HSE06 predicts that a (001)-oriented O1 S2 Y2 surface (P21/c) (13.4 Å slab) has an EA of 3.14 eV. HISS predicts that a (100)-oriented Pb2 S3 Sn2 Te1 surface (P-1) (6.9 Å slab) (remark: doubtful: the cells may differ in a second way, such as a distortion that only some of them made, so their differences needn't come from the stated change) has an EA of 4.79 eV. SCAN+rVV10 predicts that an isolated sheet of MnS2 (manganese disulfide) (P-3m1) (1-layer) has an EA of 5.52 eV. r2SCAN gives the (100) surface of Cs4RuO4 (I4/m) (4.3 Å film) (remark: not the ground state) an EA of 1.00 eV. r2SCAN predicts that a (010)-oriented Ge3 S1 Se1 Te1 surface (Cm) (4.0 Å slab) has an EA of 3.89 eV. MS-PBEl predicts that an isolated sheet of Pt1 S8 Sn3 (P2/m) (1-layer) has an EA of 4.51 eV. PBEsol gives a (001)-oriented Ag1 Sc1 Sr1 Te3 surface (P21/m) (9.5 Å slab) an EA of 4.22 eV. PBEsol gives a (110) film of Ta2S3 (about 11 Å thick, with V for the outermost Ta) an EA of 3.51 eV.